Calculated properties

Li₅Na₃S₄ [Pm, monoclinic] / HSE06 / average distance from Li to its 3 nearest neighbors: 2.487 angstrom / average distance from Na to its 3 nearest neighbors: 2.754 angstrom
Ba4LiAg3P4 [Imm2] / HSE06 / average distance from Li to its 3 nearest neighbors: 2.576 angstrom